Simulation summary

Au(111) on SiO2(0001) (quartz structure) was studied in r2SCAN+rVV10 (remark: this method failed a lab check: a work of adhesion's change between two substrates), where its work of separation equals 0.350 J/m², its work of adhesion (at most twice the metal's surface energy) equals 0.351 J/m² and its contact angle equals 136 degrees. In experiments on Au on SiO2, the work of adhesion is 0.227 J/m² (1353 K, liquid metal, in high vacuum, sessile drop).